optB88-vdW//rev-vdW-DF2 run on loss of one I atom from adsorbed Ti(NH)I to the N/Ti-terminated TiN(100) surface, leaving Ti(NH)* and I* (remark: the same calculation in rev-vdW-DF2 missed its lab check; the top lies below the separated reactants or products) finished: activation barrier from the adsorbed reactant = 1.23 eV
RPBE//rev-vdW-DF2 run on the reaction AlHF* → AlF* + H* on Al/Rh-terminated RhAl(110) (remark: a bond is so stretched that an adsorbate may be little more than its pieces) finished: activation barrier from the adsorbed reactant = 0.02 eV
r2SCAN+rVV10//rev-vdW-DF2 run on Ti(C₂H₅)Br₃(a) → TiBr₃(a) + C₂H₅(a) at the Al-terminated Al₃Ti(110) surface (remark: the same calculation in rev-vdW-DF2 missed its lab check) finished: activation barrier from the adsorbed reactant = 0.45 eV
rev-vdW-DF2 run on H-transfer step from adsorbed CHNH₂ to the Ru(0001) surface, CHNH₂* → CNH₂* + H* (remark: this method missed its lab check) finished: activation barrier from the adsorbed reactant = 0.12 eV
optB88-vdW//rev-vdW-DF2 run on N(CH₃)₃ loss from AlH₂(N(CH₃)₃)* to give AlH₂* + N(CH₃)₃* on rhodium (111) (remark: the same calculation in rev-vdW-DF2 missed its lab check) finished: activation barrier from the adsorbed reactant = 1.07 eV
r2SCAN+rVV10//rev-vdW-DF2 run on Cl-transfer step from adsorbed SiCl₂ to the Mo(110) surface, SiCl₂* → SiCl* + Cl* (remark: the same calculation in rev-vdW-DF2 missed its lab check; further bonds break past the saddle) finished: activation barrier from the adsorbed reactant = 0.02 eV, energy of the transition state relative to the gas-phase reactant = -3.45 eV
optB88-vdW//rev-vdW-DF2 run on the reaction CN* → C* + N* on Si-terminated tetragonal WSi2(112) (remark: the same calculation in rev-vdW-DF2 missed its lab check; a much lower path may exist) finished: activation barrier from the adsorbed reactant = 2.12 eV
optB88-vdW//rev-vdW-DF2 run on the reaction CH3NH* → CH3N* + H* on Al/Sc-terminated Al3Sc(111) (remark: the same calculation in rev-vdW-DF2 missed its lab check) finished: activation barrier from the adsorbed reactant = 0.82 eV
RPBE//rev-vdW-DF2 run on Ru(C₂H₄)Cl(CO)₃(a) → RuCl(CO)₃(a) + C₂H₄(a) at the Al-terminated RuAl(100) surface (remark: further bonds break past the saddle) finished: activation barrier from the adsorbed reactant = 0.54 eV
RPBE//rev-vdW-DF2 run on reaction Co(Cp)* → Co* + (Cp)* on Si-terminated CoSi2(111) precovered with 16.1 Si per nm², supercell area of 1.12 nm² finished: activation barrier from the adsorbed reactant = 1.79 eV, reverse activation barrier from the separately adsorbed products = 0.55 eV, energy of the transition state less that on the clean surface, both relative to the gas = 0.72 eV
RPBE//rev-vdW-DF2 run on SiFI₂* → SiFI* + I* on the Si-terminated (10-11) surface of hexagonal MoSi₂ (remark: an adsorbate has partly split; the surface itself rearranges) finished: activation barrier from the adsorbed reactant = 0.20 eV
rev-vdW-DF2 run on H elimination from cyclo[C(CH₃)(SiH)CHCHCHCH]* to give cyclo[C(CH₃)(Si)CHCHCHCH]* + H* on the Si-terminated (011) face of PtSi (b < a < c) (remark: this method missed its lab check) finished: activation barrier from the adsorbed reactant = 0.45 eV